Calculated properties

When YCu2As2 (space group P-3m1, No. 164) is calculated with LDA (remark: doubtful: it includes the strain energy of another functional's geometry), the E_form is -0.6 eV/atom.
When V substituting for W (15-fold site) in W3FeB3 (space group Cmcm) (1 in 18) is calculated with PBEsol, the average DOS within approximately ±0.4 eV of the Fermi level is 0.522 states/eV per atom.
We ran r2SCAN on In5CP2N2 (space group C2/m) and found that its average DOS within approximately ±0.4 eV of the Fermi level is 0.412 states/eV per atom.
We ran SOGGA on a (010) film of Tl2Se5 (about 12 Å thick, with Te for the outermost Se) and found that its valence band maximum below the vacuum level is 4.4 eV.
As measured, BN (cubic, F-43m) has an electron affinity of -0.3 eV. We ran HSE06 on a sheet of h-BN (space group P63/mmc) (3 layers) and found that its EA is 0.9 eV.
When Zr2TiSnO8 (space group Pmma, No. 51) is calculated with r2SCAN (remark: doubtful: the cell and its end members may not have kept one structure), the E_mix (ref. ZrTiO4 and ZrSnO4, both Pmma) is -1.342 meV per atom.
We ran PBEsol on Cd4OSe3 (space group Pmn2_1, No. 31) and found that its E_form is -0.7 eV/atom.
When ordered In0.875Ga0.125As0.625Sb0.375 (space group R3m, No. 160) is calculated with r2SCAN, the unit-cell edge length a is 4.400 Å and the cell length c is 86.42 Å.
When a Cl atom occupying a F lattice site (site 3 of 3) in TiGaF5 (space group C2/c, No. 15) (1 out of 20) is calculated with PBEsol, the calculated width of the largest electronic gap close to EF is 1.459 eV and the calculated energy gap between occupied and unoccupied states is 1.459 eV.
When NiPS (010) (space group P2_1/c, No. 14) (10.9-Å-thick slab) is calculated with HSE12s (remark: doubtful), the EA is 5.7 eV.
We ran HSE06 on FePt5Zn4 (110) (space group P4/mmm, No. 123) (4.0-Å-thick slab) and found that its average DOS within approximately ±0.2 eV of the Fermi level is 0.304 states/eV per atom, its spin polarisation in the vicinity of the Fermi level is -13.42 % and its maximum spin magnetic moment on a single atom is 3.513 Bohr magnetons.
When a Pd atom occupying an Au lattice site in ZrAuGe2 (space group P4/mmm, No. 123) (1 out of 8) is calculated with r2SCAN, the unit-cell edge length a is 4.335 Å, the cell length c is 3.781 Å, the average distance from the dopant site to its 12 nearest neighbors is 2.888 Å and the per-atom volume change ΔV/V0 is -0.574 %.